| Compound | Symmetry | Case | Method | Phonon frequency below which 50% of the heat is carried for a grain size of 100 nm [1/cm] | Phonon frequency below which 90% of the heat is carried for a grain size of 100 nm [1/cm] |
|---|---|---|---|---|---|
| Tm2SiO5 | P21/c | at 300 K | r2SCAN meta-GGA | 61 | 226 |
| MnSrSeO6 | P312 | temperature: 600 K | r2SCAN+U | 99 | 360 |
| Nb3Sb2Te5 | I-43m | temperature: 300 K | r2SCAN meta-GGA | 65 | 120 |
| RuBiO4 | Pc | temperature: 600 K | r2SCAN meta-GGA | 66 | 333 |
| BaNa2Si2O6 | P21 | temperature: 300 K | r2SCAN meta-GGA | 68 | 652 |
| CrCsP2O7 | P21/c | temperature: 300 K | r2SCAN+U | 85 | 350 |
| YbBO3 | R-3c | at 600 K | r2SCAN meta-GGA | 75 | 215 |
| CdYCsSe3 | Cmcm | temperature: 300 K | r2SCAN+rVV10 | 49 | 147 |
| MgAl2Se4 | R-3m | at 600 K | r2SCAN+rVV10 | 78 | 128 |
| BaCaMgP2 | Cmc21 | at 300 K | r2SCAN+rVV10 | 64 | 221 |
| CuBa2TeO6 | P-1 | temperature: 300 K | r2SCAN meta-GGA | 51 | 201 |
| Ga2FeSe4 | P-42m | temperature: 300 K | r2SCAN meta-GGA | 55 | 108 |
| Ag2ZnSnTe4 | I-4 | at 300 K | r2SCAN+rVV10 | 27 | 72 |
| MnNa2Ge2Se6 | I4/mcm | temperature: 300 K | r2SCAN+rVV10 | 32 | 118 |
| half-Heusler PtHoSb | - | temperature: 300 K | r2SCAN meta-GGA | 71 | 136 |
| TmPS | Pnma | temperature: 300 K | r2SCAN meta-GGA | 84 | 203 |
| NiNb2Se2S4 | C2/m | temperature: 300 K | r2SCAN+rVV10 | 81 | 198 |
| Ca3ScRhO6 | R-3c | at 300 K | r2SCAN meta-GGA | 108 | 301 |
| ordered Sr0.2Ca0.8O | C2/m | temperature: 600 K | r2SCAN meta-GGA | 105 | 299 |
| NaSrBO3 | P21/c | at 300 K | r2SCAN meta-GGA | 72 | 265 |
| ordered K0.75Li0.25Si | Pnma | temperature: 300 K | r2SCAN meta-GGA | 36 | 104 |
| CsBiZnTe3 | Cmcm | at 300 K | r2SCAN+rVV10 | 32 | 89 |
| Cu3CaBa2F14 | C2/c | temperature: 300 K | r2SCAN meta-GGA | 46 | 176 |
| KBiW2O8 (potassium bismuth tungstate) | C2/c | temperature: 300 K | r2SCAN meta-GGA | 71 | 438 |